Calculated properties

DD-PBE0 on HSE06 geometries gives ruthenium at an interstitial site (Ruᵢ) in Si (charge -1, spin 1/2, about D2d symmetry, nucleus: Si with 4 Si at 2.35 to 2.36 Å, 4.48 Å from the atom with the most spin, mean of 4 alike) a Voronoi atomic spin population ρ of 0.002 electrons. HSE06 predicts that substitutional silicon on the hafnium site paired with nitrogen at an interstitial site (Si_Hf–Nᵢ) in monoclinic HfO₂ [P2₁/c] (charge 0, spin 1/2, about C1 symmetry, nucleus: Si with 4 O at 1.68 to 1.85 Å and 1 N at 1.87 Å, part of the defect, 1.87 Å from the atom with the most spin) (remark: this charge is never the stable one) has a Voronoi atomic spin population ρ of -0.003 electrons, a local s-channel spin population (PAW-sphere projection) of -0.004 electrons, a PAW-sphere p spin population of the atom of -0.006 electrons and a d contribution to the site's PAW-sphere spin magnetisation of 0.002 electrons. HSE06 gives substitutional titanium on the silicon site (TiSi) in 4H-SiC [P6₃mc] (4H polytype, charge -1, spin 1/2, on the quasi-cubic site of Si, about C1 symmetry, nucleus: Si with 4 C at 1.84 to 1.91 Å, 3.02 Å from the atom with the most spin) (remark: not fully relaxed; sensitive to the k-mesh) a Voronoi atomic spin population ρ of 0.009 electrons, a local s-channel spin population (PAW-sphere projection) of 0.004 electrons, a PAW-sphere p spin population of the atom of 0.002 electrons and a d contribution to the site's PAW-sphere spin magnetisation of 0.002 electrons. PBEsol on HSE06 geometries gives As on Si's site next to interstitial F in α-quartz SiO2 [P3221] (charge -1, spin 1/2, about C1 symmetry, nucleus: F with 1 As at 1.84 Å, part of the defect, 1.84 Å from the atom with the most spin) (remark: this charge is never the stable one) a Voronoi atomic spin population ρ of 0.089 electrons.